DFT results

formula, symmetry, case, functional, remark, result
α-quartz SiO2, No. 154, "Ir interstitial defect, charge +2, spin 1/2, about C1 symmetry, nucleus: O with 2 Si at 1.68 Å and 1 Ir at 2.01 Å, 2.01 Å from the atom with the most spin", r2SCAN on HSE06 geometries, -, ¹⁷O NQCC 6.51 MHz; N↑ − N↓ in the atom's Voronoi cell 0.018 electrons
HfO2, No. 29, "La substitutional on Hf, charge +2, spin 3/2, about C1 symmetry, nucleus: O with 2 Hf at 2.09 to 2.10 Å, 1 O at 2.26 Å and 1 La at 2.44 Å, 4.39 Å from the atom with the most spin", r2SCAN on HSE06 geometries, "a lower, rearranged state exists; the ground state is unsure; the defect's images may have set the spin's place; the electron may be partly the host's own", ¹⁷O NQCC -6.72 MHz; N↑ − N↓ in the atom's Voronoi cell 0.426 electrons
B4 ZnO, -, "Cu substitutional on Zn next to an In substitutional on Zn, charge +1, spin 1/2, about C1 symmetry, nucleus: O with 1 Cu at 1.91 Å and 3 Zn at 1.95 to 2.01 Å, 1.91 Å from the atom with the most spin", PBEsol on HSE06 geometries, "the sign means little, as η is near 1", ¹⁷O NQCC -1.41 MHz
m-ZrO2, -, "Nb substitutional on Zr next to an O vacancy, charge -1, spin 1, on the O site with 4 Zr at a mean 2.21 Å, about C1 symmetry, nucleus: O with 3 Zr at 2.17 to 2.19 Å and 1 Nb at 2.24 Å, 2.24 Å from the atom with the most spin", r2SCAN on HSE06 geometries, -, ¹⁷O NQCC 0.61 MHz; N↑ − N↓ in the atom's Voronoi cell 0.066 electrons
α-Al2O3, R-3c, "Au on Al's site, charge +1, spin 1/2, about C1 symmetry, nucleus: O with 3 Al at 1.84 to 2.00 Å and 1 Au at 2.16 Å, 2.16 Å from the atom with the most spin", r2SCAN on HSE06 geometries, "the sign means little, as η is near 1", ¹⁷O NQCC 2.86 MHz
hexagonal La2O3, -, "Fe substitutional on La, charge +3, spin 2, about C1 symmetry, nucleus: O with 5 La at 2.61 to 2.81 Å and 4 O at 2.87 to 2.95 Å, 3.43 Å from the atom with the most spin", r2SCAN on HSE06 geometries, "this charge is never the stable one; a lower, rearranged state exists", ¹⁷O NQCC -14.7 MHz; N↑ − N↓ in the atom's Voronoi cell 0.841 electrons
HfZrO4, Pc, "Al on Zr's site next to W on Hf's site, polar orthorhombic phase, Hf and Zr in alternate (001) planes, charge -3, spin 1, about C1 symmetry, nucleus: O with 1 Hf at 2.10 Å, 1 W at 2.11 Å and 2 Zr at 2.14 to 2.20 Å, 2.11 Å from the atom with the most spin", r2SCAN on HSE06 geometries, -, ¹⁷O NQCC -1.50 MHz; N↑ − N↓ in the atom's Voronoi cell 0.064 electrons
ZrSiO4, I41/amd, "La on Zr's site, charge 0, spin 1/2, about C1 symmetry, nucleus: O with 1 Si at 1.59 Å, 1 Zr at 2.13 Å and 1 La at 2.46 Å, 2.43 Å from the atom with the most spin", r2SCAN on HSE06 geometries, the defect's images may have set the spin's place, ¹⁷O NQCC 3.43 MHz; N↑ − N↓ in the atom's Voronoi cell 0.102 electrons
beta-Ga2O3, -, "Be substitutional on Ga next to an O vacancy, charge 0, spin 1/2, on the Ga site with 4 O at a mean 1.84 Å and the O site with 3 Ga at a mean 1.91 Å, about Cs symmetry, nucleus: O with 3 Ga at 1.83 to 1.93 Å, 1.93 Å from the atom with the most spin, mean of 2 alike", r2SCAN on HSE06 geometries, this charge is never the stable one, ¹⁷O NQCC 6.71 MHz; N↑ − N↓ in the atom's Voronoi cell 0.032 electrons
hafnon (HfSiO4), -, "Mn substitutional on Hf, charge +1, spin 2, about Cs symmetry, nucleus: O with 1 Si at 1.65 Å, 1 Mn at 1.90 Å and 1 Hf at 2.38 Å, 1.9 Å from the atom with the most spin", r2SCAN on HSE06 geometries, the ground state is unsure, ¹⁷O NQCC -5.04 MHz; N↑ − N↓ in the atom's Voronoi cell 0.028 electrons
MgO, Fm-3m, "B on Mg's site next to F on O's site, charge +1, spin 1/2, about Cs symmetry, nucleus: O with 1 B at 1.51 Å and 5 Mg at 2.09 to 2.46 Å, 1.51 Å from the atom with the most spin", r2SCAN on HSE06 geometries, -, ¹⁷O NQCC -4.32 MHz; N↑ − N↓ in the atom's Voronoi cell 0.035 electrons
rutile SnO2, No. 136, "Pd substitutional on Sn, charge +1, spin 1/2, about C2v symmetry, nucleus: O with 1 Pd at 1.95 Å and 2 Sn at 2.27 Å, with the most spin", r2SCAN on HSE06 geometries, -, ¹⁷O NQCC -1.39 MHz; N↑ − N↓ in the atom's Voronoi cell 0.459 electrons